Compound & Symmetry & Case & Method & Remark & Phonon-limited resistivity at 300 K [μΩ cm] & expt. \\
\hline
C3 Nb1 Ta2 & Immm, #71 & - & DFT-r2SCAN & - & 22.3 & - \\
Au & Fm-3m & +3% uniaxial strain along [001] & DFT-PBEsol & - & 2.5 & unstrained Au (fcc, Fm-3m): resistivity = 2.2 μΩ cm (293 K) \\
Mo5 Ti3 & P-4m2, #115 & - & DFT-r2SCAN & - & 22.1 & - \\
trimolybdenum phosphide (Mo$_3$P) & Pm-3n, #223 & lattice fixed to that of V$_3$P & DFT-PBEsol & - & 10.2 & - \\
TaWAl2 & Pm & - & DFT-PBEsol & - & 16.1 & - \\
Al5 Co2 & C2/m, #12 & - & DFT-PBEsol & - & 22.3 & - \\
Ge1 Ti2 & I4/mmm, #139 & - & DFT-r2SCAN & - & 49.8 & - \\
Ge1 Nb2 Si3 W2 & Pm, #6 & - & DFT-r2SCAN & - & 31.6 & - \\
Hf2 Nb1 Pt1 & Fm-3m, #225 & - & DFT-PBEsol & - & 27.3 & - \\
Co1 Ga2 & P4/mmm, #123 & +2% (110) biaxial strain, out-of-plane dimension fixed & DFT-r2SCAN & - & 11.3 & - \\
Al1 Pt1 Si1 & F-43m, #216 & - & DFT-PBEsol & doubtful: two programs disagree under PBEsol & 10.2 & - \\
Ga4 Ti1 V2 & I4/mmm, #139 & - & DFT-PBEsol & doubtful & 36.8 & - \\
Pt1 Si1 Ti1 & P6$_3$mc, #186 & - & DFT-r2SCAN & doubtful & 53.6 & - \\
Mo1 N5 Nb4 & Amm2, #38 & - & DFT-r2SCAN & - & 27.0 & - \\
Mo1 Nb1 W1 & Imma, #74 & - & DFT-r2SCAN & doubtful & 93.9 & - \\
Cd1 Zr1 & P4/nmm, #129 & - & DFT-PBEsol & - & 24.6 & - \\
Ca1 Ga1 Pd1 Zn1 & R3m, #160 & - & DFT-PBEsol & - & 32.0 & - \\
Ag1 In1 Mg1 Ni1 & F-43m, #216 & - & DFT-PBEsol & - & 7.5 & - \\
MgPd5Te & P4/mmm & - & DFT-r2SCAN & - & 21.8 & - \\
Mo1 Si8 Ta1 W2 & Pmmm, #47 & - & DFT-PBEsol & - & 23.0 & - \\
Au2 In1 Sb1 Sn2 & P-4m2, #115 & - & DFT-PBEsol & - & 20.0 & - \\
Ir1 Pd1 Si2 & Pmn2$_1$, #31 & - & DFT-r2SCAN & - & 48.1 & - \\
BaCoRhGe2 & I-4m2 & - & DFT-PBEsol & - & 21.2 & - \\
Ga1 La1 Ni4 & Cmmm, #65 & - & DFT-r2SCAN & - & 19.3 & - \\
tantalum (Ta) & Im-3m, #229 & ε$_{biax}$ = -1.5% in the (111) plane & DFT-r2SCAN & - & 14.2 & unstrained Ta (Im-3m): resistivity = 12.4 μΩ cm (bulk) \\
Al1 Mg1 & Pmmm, #47 & - & DFT-PBEsol & - & 4.4 & Al1 Mg1 (phase not stated): resistivity = 38 μΩ cm \\
C1 N2 Ta3 Zr3 & P3m1, #156 & - & DFT-r2SCAN & - & 63.9 & - \\
Cu5 La1 & F-43m, #216 & - & DFT-PBEsol & - & 24.7 & - \\
Ca1 Sb1 Y1 & P4/nmm, #129 & - & DFT-PBEsol & doubtful & 138.9 & - \\
Mo7 W1 & Cmmm, #65 & - & DFT-r2SCAN & - & 5.8 & - \\
Ga1 In4 Pd1 & P4/mmm, #123 & - & DFT-PBEsol & - & 11.0 & - \\
In2 Li1 Pt1 & Fm-3m, #225 & - & DFT-r2SCAN & - & 9.0 & - \\